compound  space group  system  theory  remark  result
Ti-Ag-Cu compound Ti4AgCu  #123  (110)-oriented surface, 4.1 Å film  PBEsol  -  density of states within about 0.2 eV of the Fermi energy 1.659 states/eV per atom
Hf2S3Te  P3m1  neutral S vacancy (site 2 of 3), 24-atom cell, from the pure elements  PBE  doubtful: it includes the strain energy of another functional's geometry  formation energy E_f 4.08 eV